First-principles data

| Formula | Symmetry | Case | Method | Remark | Result |
|---|---|---|---|---|---|
| amorphous Al2O3 with 7.2 OH/nm² | - | reaction O-[C6H15Si]* + MoO2Cl2 → O-MoOCl2(O[C6H15Si])* at a full inhibitor layer of butyl(dimethylamino)dimethylsilane (bound by SiMe2(nBu)(NMe2) + H* → SiC6H15* + C2H7N; 2.7 per nm²), less one molecule per cell,, A = 1.11 nm² per cell | r²SCAN+rVV10 | not checked against measurements; one patch of a glass that a learned potential made; the reference layer relaxed to a lower form; the slab has a lower form | reaction energy (from the separated reactants to the adsorbed products) -1.31 eV |
| F on O's site in amorphous InGaZnO4 of low density (4.75 g/cm³) | - | at an O site originally bonded to Ga at 1.82 Å, In at 2.06 Å, In at 2.11 Å, Fermi level at the conduction band minimum, against ½F2 and ½O2 | DD-PBE0 | a learned potential made the glass; not checked against measurements; one site in one model; the ion has left its site, so it's more like an interstitial near a neutral vacancy | formation energy (charge -1) 0.06 eV |
| Pca2₁ Hf0.5Zr0.5O2 with 6.25% Al on cation sites, compensated by vacancies on 1.56% of O sites | - | (111) film, 0% biaxial strain, Hf15Zr15Al2O63 SQS cell, homogeneous polarization switching via Pbcm with O crossing the cation planes | LDA | not checked against measurements | switching barrier 139.6 meV per formula unit; energy of the reversed state relative to the start, with the dopants left in place 11.6 meV per formula unit; spontaneous polarization (half the charge switched along c) 71.1 μC/cm² |
| isolated neutral La–Bi atom pair | - | lowest electronic state found, positive when Bi carries the partial positive charge | scalar-relativistic r²SCAN | - | dipole moment (0.9 Å apart) -0.50 D; dipole moment (1 Å apart) -1.51 D; dipole moment (1.1 Å apart) -2.38 D; dipole moment (1.2 Å apart) -3.68 D; dipole moment (1.3 Å apart) -4.54 D; dipole moment (1.4 Å apart) -4.96 D |
| 4H-SiC | P63mc | B on Si's site next to C on Si's site, 4H polytype, charge +1, C1 symmetry | PBEsol at r²SCAN's lattice | the structure may be metastable in r2SCAN; the structure changed as it relaxed; further local modes may be missing | bond length C-C (the shortest at the defect) 1.524 Å; mean distance from B to 3 C neighbours (for the defect's B) 1.632 Å |
| isolated neutral Fe–Ga atom pair | - | lowest state found, referenced to the free atoms | scalar-relativistic ωB97M-V | not checked against measurements | interaction energy (0.6 Å apart) 678.8 eV; interaction energy (0.7 Å apart) 401.2 eV; interaction energy (0.8 Å apart) 246.7 eV; interaction energy (0.9 Å apart) 151.8 eV; interaction energy (1 Å apart) 93.89 eV; interaction energy (1.1 Å apart) 59.07 eV |
| copper dialuminide | I4/mcm | Cu vacancy | r²SCAN + dilute-defect thermodynamics | not checked against measurements | effective formation energy at low temperature (stoichiometric crystal) 0.88 eV |
| gas-phase negative ion formation via e⁻ + C2F5Br → CF2BrCF2 + F⁻ | - | parent molecule: bromopentafluoroethane | ωB97M-V//ωB97X-D3(BJ) | not checked against measurements | thermochemical threshold energy at 0 K 1.96 eV |
| the gas-phase dissociative electron attachment e⁻ + BH(OH)2 → B(OH)2⁻ + H | - | - | r²SCAN-D4//ωB97X-D3(BJ) | not checked against measurements | thermochemical threshold energy at 0 K 4.01 eV |
| beta-trisilicon tetranitride | P6_3/m | defect pair of a substitutional C impurity at the N site and a substitutional B impurity at the Si site, charge 0, on the N site with 3 Si at 1.73 Å, atom: B with 3 N at 1.58 to 1.63 Å and 1 C at 1.75 Å, part of the defect | HSE06 ΔSCF on r²SCAN geometries | such values missed their lab check, which had only other elements | core-level B 1s binding-energy shift (relative to B on Si's site at charge -1) -0.03 eV |
| H2SO4-promoted aqueous-phase hydrolysis of the Si-O linkage in the SiF3-OSiH3 cluster representing SiO2 | - | associative mechanism, 3 additional explicit waters, preformed etchant complex at 1 mol/L | PBE0-D3(BJ)/SMD//B3LYP-D4 | this method missed its lab check | Gibbs energy barrier at 25 °C (largest rise from the reactants or any minimum reached first) 50.7 kJ/mol; log10 of the Eyring rate per bond in s⁻¹ (25 °C, 1 mol/L of preassociated etchant) 3.9 |
| Gd-doped antipolar orthorhombic Pbca HfO2 with 6.25% Gd on the cation sites and 1.56% charge-compensating O vacancies on the O sites | - | fully relaxed Hf30Gd2O63 supercell, one special quasi-random structure | PBEsol | not checked against measurements | energy relative to the polar Pca21 phase -11.1 meV per formula unit |
| wurtzite-type Al0.83Sc0.17N with indium substituted on 2.08% of the cation sites | - | zero external stress, random alloy modelled by one Al39Sc8InN48 SQS, no domain walls | r2SCAN | not checked against measurements | piezoelectric constant e33 1.83 C/m²; piezoelectric constant e31 -0.65 C/m²; piezoelectric constant e15 -0.29 C/m²; piezoelectric constant e31,f of a clamped film -1.41 C/m² |
| S adatom on freestanding monolayer 1T-PtS2 | - | - | rev-vdW-DF2 | depends on the cell's size; not checked against measurements | formation energy when neutral (from α-S) 0.56 eV; formation energy when neutral (Pt-rich) 1.06 eV; formation energy when neutral (S-rich) 0.56 eV |
| amorphous multicomponent oxide with In, Ga and Zn cations in a mole ratio of 1:3:6 | - | Zn atom (bonded to 4 O at 1.87 to 2.14 Å), melt-quench model no. 2, without defects | HSE06 on r²SCAN geometries | such values missed their lab check; a learned potential made the glass | quadrupole coupling C_Q of ⁶⁷Zn -32.4 MHz |
| cubic Y2O3 | Ia-3 | Mn on Y's site, in its lowest form at each charge | r2SCAN | not checked against measurements | relaxation volume (charge +1, Fermi level at the valence band top) -17.9 Å³; relaxation volume (charge +1, Fermi level at the conduction band bottom) -13.6 Å³ |
| the reaction Ni(CO)4* → Ni(CO)3* + CO* on Al/Ni-terminated NiAl(110) precovered with 3.2 CH3 per nm² | - | 0.94 nm² cell | r²SCAN+rVV10//rev-vdW-DF2 | the same calculation in rev-vdW-DF2 missed its lab check on clean surfaces' barriers; it may split as it lands | activation barrier from the adsorbed reactant 0.13 eV |
| La/Ta co-substituted Pca2₁ ZrO2 (La on 3.12% of cation sites, Ta on 3.12% of cation sites) | - | fully relaxed Zr30LaTaO64 supercell, one special quasi-random structure | HSE06 on r²SCAN+rVV10 geometries | not checked against measurements | calculated band gap (counting any defect levels) 5.2 eV |
| rock-salt-structured MgO with Mg-site Be substitution (1 in 16 f.u.) | - | (001)-oriented film, in-plane lattice constants fixed to those of NbN, space group Cm (No. 8) | HSE06 on r²SCAN+rVV10 geometries | not checked against measurements | calculated band gap 5.7 eV |
| gas-phase reaction Cu(acac)(py) → Cu(acac) + pyridine | - | acac: acetylacetonato, py: pyridine | r²SCAN-D4//PBE0-D3(BJ) | this method missed its lab check | bond dissociation enthalpy at 298 K 148.7 kJ/mol |
| MoO2Cl2 on H-terminated Si(110), all top-layer Si dangling bonds capped by H | - | non-dissociative adsorption, θ = 0.80 nm⁻² | HSE06-D3//r²SCAN+rVV10 | not checked against measurements; at best metastable, as a reacted form is lower in r2SCAN+rVV10 | adsorption energy (negative if bound) -0.51 eV |
| gaseous SiCl2(OH2) | - | name: aquadichlorosilicon | ωB97M-V//ωB97X-D3(BJ) | - | Si 3s share of the orbital emptied by vertical ionization 35 %; Cl 3p share of the orbital emptied by vertical ionization 33 %; Si 3p share of the orbital emptied by vertical ionization 26 %; root-mean-square radius of the orbital emptied by vertical ionization 1.9 Å |
| reaction of MoF5 vapor with 5 equiv of SiH(CH3)3 gas yielding solid molybdenum, 5 equiv of SiF(CH3)3 gas and 5/2 equiv of H2 gas | - | - | ωB97M-V with measured sublimation enthalpies | this method missed its lab check | reaction enthalpy at 298 K -7.94 eV |
| electron-impact fragmentation of TaCl3 gas into the cation TaCl2⁺ and the atomic anion Cl⁻ | - | - | ωB97M-V//ωB97X-D3(BJ) | not checked against measurements; a ground state's spin is unsure; spin-contaminated | thermochemical threshold energy at 0 K 9.10 eV |
| ordinary Si–Si bond with additional H in the vicinity of the interface of SiO2 with (001) silicon (model 2) | - | distance from interface 1 into the Si: 1.9 Å | r2SCAN | one site in one model; the passivant doesn't stay bonded at the defect; the defect moves or rebonds away from this site; includes a wider rearrangement of the stack; not checked against measurements | binding energy (positive if bound) relative to a free H atom (charge 0 before and after) 1.59 eV |
| clean Cu(111) surface | - | reaction C6H6N* + H2O → aniline + OH* at a full inhibitor layer of aniline (bound by aniline → C6H6N* + ½ H2; 5.4 per nm²), 1.48 nm² surface unit cell, gas-phase pressure of 10 Pa | transition-state theory on r²SCAN+rVV10 | this method missed its lab check on layers' densities and losses; the loss may only thin the layer; the reference surface relaxed to a lower form | log10 of the net rate per site in s⁻¹, ignoring competing reactions (150 °C) -0.3; log10 of the net rate per site in s⁻¹, ignoring competing reactions (250 °C) -0.1; log10 of the net rate per site in s⁻¹, ignoring competing reactions (350 °C) 0.0; log10 of the net rate per site in s⁻¹, ignoring competing reactions (450 °C) 0.1 |
| zinc blende aluminum monophosphide | F-43m | C interstitial defect | DD-RSH-CAM | a lower state may be missing; this method missed its lab check | highest stable charge 2 e |
| I in place of one Si atom 5.3 Å below the Si-terminated ZrSi2(021) surface | - | axes c < a < b | rev-vdW-DF2 | - | height of I above the clean surface's top atoms -5.20 Å; displacement of I from the lattice site 0.10 Å; distance from I to the nearest Zr 2.85 Å; distance from I to the nearest Si 2.87 Å; Bader charge of I -0.53 e; largest displacement of a host atom 0.36 Å |
| surface reaction SiH(CH3)3_ads → SiH(CH3)2_ads + CH3_ads on Ru(0001) with a Si precoverage of 11.8 × 10¹⁴ atoms/cm² | - | in-plane cell area 1.02 nm² | RPBE//rev-vdW-DF2 | the barrier may be too high, as the path starts above the reactants' lowest state; counts from the reactant's rearranged layer; the top may be too high, as its layer is in a higher form than the reactant's; the clean surface's value is doubtful; it binds differently on the clean surface | energy of the transition state less that on the clean surface, both relative to the gas -0.04 eV |
| O_S substitutional impurity in unsupported Janus monolayer WSSe with 2H structure | - | - | dielectric-dependent range-separated hybrid r²SCAN | - | most stable charge with Fermi level in mid gap 0.00 e; only stable charge 0.00 e |
| interstitial F in a stack of amorphous SiO2 between Ru(0001) electrodes with 1.1 more O per nm² | - | 8.2 Å from the electrode's outer plane at interface 1, in the amorphous SiO2, 10.5×10¹³ per cm² | LAK | one site in one model; includes another atom's leaving its site; a lone defect's would differ; only one void was searched; not checked against measurements | formation energy at the electrode's Fermi level (against F2 molecules) -3.10 eV |
| tetragonal germanium(IV) oxide | - | Ge vacancy, charge -2, spin 1, about Ci symmetry, nucleus: Ge with 6 O at 1.77 to 1.95 Å, 3.5 Å from the atom with the most spin, mean of 2 alike | r²SCAN on HSE06 geometries | - | quadrupole coupling eQVzz/h of ⁷³Ge 44.7 MHz; net spin on the atom (in its Voronoi cell) -0.001 electrons |